DFT results

An O atom (bonded to 2 In and 1 Ga at 1.86 to 2.14 Å) in amorphous InGaZnO4 generated with a cooling rate of 270 K/ps (defect-free, quenched sample 7) was studied in LAK on r²SCAN geometries (remark: such values missed their lab check; a learned potential made the glass), where its quadrupole coupling C_Q of ¹⁷O equals 4.80 MHz.